Simulation summary

According to DFT-PBE, cubic perovskite SnPbO<sub>3</sub> in Pm-3m (remark: doubtful) has an orientationally averaged effective hole mass (harmonic average) of 1.533 m0.
According to DFT-PBEsol, MnCrTe<sub>2</sub> in Pmma (starting space group: Pmc21) has a magnetic moment of 1.8 Bohr magnetons per atom.
According to DFT-PBE, WHfO<sub>5</sub> in I4mm has a heat of formation of -2.6 eV/atom.
Experimentally, InSb (zincblende, F-43m) has a bulk modulus of 47 GPa. According to PBE+D3(BJ), wurtzite InSb in P63mc has a bulk modulus K of 41 GPa.